{"formula": "La2Au4AgGa3", "sg": "C222", "case": "substitutional Si impurity at the Ga site (4-fold site), 1 of 9 replaced", "xc": "PET-OMat-S (machine-learned potential)", "substitutional energy [eV]": 0.1}
{"formula": "BaCaSb(001) surface", "sg": "P4/nmm", "case": "17.6 Å thick film", "xc": "DFT-HSE06", "vacuum work function [eV]": 2.2}
{"formula": "AuCuSn3(110) surface", "sg": "P-1", "case": "7.6 Å thick film", "xc": "DFT-PBEsol", "surface energy per unit area [J m-2]": 0.6}
{"formula": "Ba2V3O9", "sg": "P2_1", "case": "substitutional P impurity at the vanadium site (site 1 of 3), 1 of 6 replaced", "xc": "DFT-PBEsol", "calculated largest energy gap near the Fermi level [eV]": 1.576, "calculated HOMO-LUMO energy gap ΔE_HL [eV]": 0.022}
{"formula": "Y8Al(100) surface", "sg": "I4/mmm", "case": "10.4 Å thick film", "xc": "DFT-PBEsol", "calculated band-gap energy [eV]": 0.0}
{"formula": "TiVRhGa(110) surface", "sg": "F-43m", "case": "10.8 Å thick film", "xc": "DFT-HSE06", "magnetic moment per atom [μB/atom]": 0.8}
{"formula": "RbK2NbO4", "sg": "I-42m", "xc": "DFT-HSE06", "remark": "doubtful: it includes the strain energy of another functional's geometry", "ΔH_f [eV per atom]": -2.2}
{"formula": "Ti3NbCo4Cu2", "sg": "Amm2", "xc": "DFT-PBEsol", "calculated band-gap energy [eV]": 0.0}